Calculated properties

Q: What does DFT-r2SCAN give for a (02-1) slab of CuZn3InS5 (space group P1) (terminated by CuZn3InS5 over S, from the bulk band edges)?
A: The ionization potential (IP) is 5.41 eV.

Task: estimate the DFT-r2SCAN result for a (10-11) slab of Sr2CaO3 (space group P-3m1) (terminated by half a layer of Sr over O and Sr, from the bulk band edges).
Answer: ionization potential (IP) 3.45 eV

Task: estimate the DFT-HSE06 result for a (010) slab of Rb2Pb4O7 (space group P-1) (terminated by Rb2PbO2 over O, from the bulk band edges).
Answer: ionization potential (IP) 4.83 eV

Task: estimate the DFT-r2SCAN result for a (001) slab of Eu(BH4)2 (europium(II) borohydride) (space group Pbcn) (terminated by H over H, from the bulk band edges).
Answer: ionization potential (IP) 4.05 eV

Task: estimate the DFT-HSE06 result for a (010) slab of Ba2GaSbS5 (space group Pnma) (terminated by Ba over S, from the bulk band edges).
Answer: ionization potential (IP) 4.14 eV

Task: estimate the DFT-HSE06 result for a (10-11) slab of TiBr2 (titanium dibromide) (space group P-3m1) (terminated by Br over Ti, from the bulk band edges).
Answer: ionization potential (IP) 5.96 eV

Task: estimate the r2SCAN+rVV10 result for a (110) slab of Ca4Sb2S (space group I-42d) (terminated by Ca (out of CaSb) over Ca, Sb (out of CaSb) and S, from the bulk band edges).
Answer: ionization potential (IP) 2.54 eV

Task: estimate the r2SCAN+rVV10 result for a (103) slab of BiOS (space group I4/mmm) (terminated by O over S, from the bulk band edges).
Answer: ionization potential (IP) 5.15 eV

Task: estimate the DFT-r2SCAN result for the (112) surface of Hf3GeO8 (space group I-42m) (ending in O over O and 2 O, from the bulk band edges).
Answer: ionization potential (IP) 7.55 eV

Task: estimate the DFT-r2SCAN result for the (10-17) surface of Ba2La2ZnW2O12 (space group R-3) (ending in O over O, O and O, from the bulk band edges).
Answer: ionization potential (IP) 6.60 eV

Q: What does r2SCAN+U give for the (10-14) surface of alpha-NaFeO2 (space group R-3m) (ending in O over NaFe, from the bulk band edges)?
A: The ionization potential (IP) is 4.80 eV.

Task: estimate the DFT-r2SCAN result for a (101) slab of MgAlF5 (space group Immm) (terminated by half a layer of AlF2 over F, from the bulk band edges).
Answer: ionization potential (IP) 9.69 eV

Q: What does DFT-r2SCAN give for a (011) slab of Ba3B2N4 (barium nitridoborate) (space group P2_12_12_1) (terminated by half a layer of Ba2N2 over Ba, from the bulk band edges)?
A: The ionization potential (IP) is 3.00 eV.

Task: estimate the DFT-HSE06 result for a (11-20) slab of MgAl10O16 (space group R3m) (terminated by half a layer of Al4O8 over MgAl6O8, from the bulk band edges).
Answer: ionization potential (IP) 7.77 eV

Q: What does DFT-HSE06 give for a (001) slab of MgGaMoO4 (space group Imma) (terminated by Mg2O4 over Ga, from the bulk band edges)?
A: The ionization potential (IP) is 5.50 eV.

Q: What does DFT-HSE06 give for a (110) slab of NdP5 (space group P2_1/m) (terminated by half a layer of P over P and P, from the bulk band edges) (remark: 4f levels left out)?
A: The ionization potential (IP) is 5.16 eV.

Q: What does DFT-r2SCAN give for the (100) surface of BaNb2O6 (space group Pmma) (ending in half a plane of BaO over O, from the bulk band edges)?
A: The ionization potential (IP) is 5.72 eV.

Q: What does r2SCAN+rVV10 give for a (20-1) slab of Ag2Al2TeSe3 (space group C2) (terminated by Se over Al, from the bulk band edges)?
A: The ionization potential (IP) is 5.88 eV.

Q: What does DFT-r2SCAN give for a (311) slab of cubic GaMo4Se8 (terminated by Se over Se, Ga (out of GaMo) and 2 Mo, from the bulk band edges)?
A: The ionization potential (IP) is 5.26 eV.

Task: estimate the DFT-HSE06 result for a (11-1) slab of celsian (barium aluminosilicate) (terminated by AlSi over 2 O, from the bulk band edges).
Answer: ionization potential (IP) 7.57 eV

Task: estimate the DFT-r2SCAN result for a (0001) slab of BiB2O4F (space group P3_2) (terminated by F over O, from the bulk band edges).
Answer: ionization potential (IP) 7.13 eV

Task: estimate the DFT-r2SCAN result for a (001) slab of OsSbS (space group P2_1/c) (terminated by Sb over S, from the bulk band edges).
Answer: ionization potential (IP) 4.92 eV

Q: What does DFT-HSE06 give for a (131) slab of YCo3O6 (space group C2/m) (terminated by 3 O over YCo3, from the bulk band edges)?
A: The ionization potential (IP) is 6.55 eV.

Q: What does r2SCAN+rVV10 give for a (001) slab of MgCdZn2Se4 (space group I-42m) (terminated by half a layer of Zn over 2 Se, from the bulk band edges)?
A: The ionization potential (IP) is 5.94 eV.

Q: What does DFT-r2SCAN give for a (120) slab of Cu2FeSiS4 (space group Pmn2_1) (terminated by CuS over SiS and CuS, from the bulk band edges)?
A: The ionization potential (IP) is 5.32 eV.

Task: estimate the r2SCAN+rVV10 result for a (210) slab of Zn3BeTe4 (space group P-43m) (terminated by Be (out of ZnBe) over Te, half a layer of Zn and Te, from the bulk band edges).
Answer: ionization potential (IP) 5.17 eV

Q: What does DFT-r2SCAN give for the (100) surface of Y2(CN2)3 (space group C2/m) (ending in N over C, from the bulk band edges)?
A: The ionization potential (IP) is 5.81 eV.

Task: estimate the DFT-r2SCAN result for a (101) slab of Sr3AlO4F (space group I4/mcm) (terminated by half a layer of O2F over Sr, O, SrAl, O, Sr, O2F and Sr, from the bulk band edges).
Answer: ionization potential (IP) 5.27 eV

Q: What does DFT-HSE06 give for a (01-12) slab of Sr3(BO3)2 (strontium orthoborate) (space group R-3c) (terminated by O over Sr, from the bulk band edges)?
A: The ionization potential (IP) is 6.07 eV.

Task: estimate the r2SCAN+rVV10 result for a (110) slab of CuInTeS (space group Cc) (terminated by Te over In, from the bulk band edges).
Answer: ionization potential (IP) 4.88 eV

Q: What does r2SCAN+rVV10 give for the (10-11) surface of Cs3Bi2Br9 (space group P-3m1) (ending in half a plane of Br over CsBr, from the bulk band edges)?
A: The ionization potential (IP) is 6.32 eV.

Q: What does r2SCAN+rVV10 give for a (31-3) slab of CrAsS4 (space group C2/m) (terminated by S (out of CrAsS4) over CrAsS3 (out of CrAsS4) and CrAsS4, from the bulk band edges)?
A: The ionization potential (IP) is 5.76 eV.